Crystal  Symmetry  Case  Theory  Result
PdCuPtSn  F-43m  at 5 GPa  PBEsol  lattice constant a 6.203 Å; density 13.46 g/cm³; mean distance to the nearest neighbour 2.686 Å; mean distance from the Pt site to its 8 nearest neighbours 2.686 Å
SrCrFeO4  Cmc21  -  PBE+U  lattice constant a 8.072 Å; lattice constant b 18.83 Å; lattice constant c 5.461 Å
Mn2Ni5P7  Cmc21  -  PBE  lattice constant a 23.09 Å; lattice constant b 5.828 Å; lattice constant c 5.070 Å
ordered BaHf0.5Zr0.5O3  P4/mmm  -  PBEsol  lattice constant a 4.172 Å; lattice constant c 8.346 Å; density 7.319 g/cm³; mean distance to the nearest neighbour 2.253 Å
K8GaNbO8  C2/m  -  PBE  lattice constant a 12.21 Å; lattice constant b 5.149 Å; lattice constant c 12.07 Å; density 2.643 g/cm³; mean distance to the nearest neighbour 2.244 Å; β of the conventional cell 91.64 °
SnNBr  -  two-dimensional (2D) nanosheet  PBE  lattice constant a 3.607 Å; lattice constant b 4.195 Å; mean distance to the nearest neighbour 2.358 Å; height between the outermost atoms 5.990 Å
ErPrCo17  R3m  -  PBE  lattice constant a 8.328 Å; lattice constant c 12.12 Å
ordered W0.75Mo0.25Se1.75Te0.25  P3m1  +2% uniaxial strain along [1-100]  rev-vdW-DF2  lattice constant a 3.379 Å; lattice constant c 26.36 Å; density 8.561 g/cm³; mean distance to the nearest neighbour 2.561 Å; shortest distance from Se to its first shell of neighbours 2.542 Å; longest distance from Se to its first shell of neighbours 2.566 Å